Within r2SCAN+rVV10, a single Co adatom on Cu(111) under 3% of biaxial compression is found to have a nearest-neighbour distance to Cu at the saddle point for the most facile hop of 2.34 Å, a Δz from the clean surface's topmost atom, at the saddle point of the hop with the lowest activation energy of 1.85 Å, a q_Bader at the saddle point of the easiest hop of 0.25 e and a magnitude of the Hirshfeld atomic spin population N↑ − N↓ of the adatom at the easiest hop's saddle point of 2.11 μB.